Hf4CoRu3 in No. 47; DFT (r2SCAN); elastic constant C44: 87.6 GPa; elastic constant C55: 84.5 GPa; elastic constant C66: 85.2 GPa
NbSbO4 in No. 52; DFT (r2SCAN); elastic constant C11: 193 GPa; elastic constant C12: 34.2 GPa; elastic constant C13: 49.7 GPa; elastic constant C22: 194 GPa; elastic constant C23: 46.9 GPa; elastic constant C33: 131 GPa
C12H11Br2NO2 in P-1; r2SCAN+rVV10; elastic constant C45: 1.6 GPa; elastic constant C46: -0.9 GPa; elastic constant C56: -1.0 GPa
BaGa2Te4 in No. 66; r2SCAN+rVV10; elastic constant C11: 61.4 GPa; elastic constant C12: 15.1 GPa; elastic constant C13: 13.6 GPa; elastic constant C22: 44.2 GPa; elastic constant C23: 13.1 GPa; elastic constant C33: 42.5 GPa
Ta2ZnAl3 in P63/mmc; DFT (r2SCAN); elastic constant C11: 318 GPa; elastic constant C12: 79.9 GPa; elastic constant C13: 89.7 GPa; elastic constant C33: 337 GPa; elastic constant C44: 111 GPa
La8GaAl7O24 in No. 221; DFT (r2SCAN); elastic constant C11: 360 GPa; elastic constant C12: 136 GPa; elastic constant C44: 162 GPa
CaPd3In2 in No. 194; DFT (r2SCAN); elastic constant C11: 165 GPa; elastic constant C12: 91.0 GPa; elastic constant C13: 59.4 GPa; elastic constant C33: 107 GPa; elastic constant C44: 35.6 GPa
RbAuBr4 in No. 14; r2SCAN+rVV10; elastic constant C46: -2.4 GPa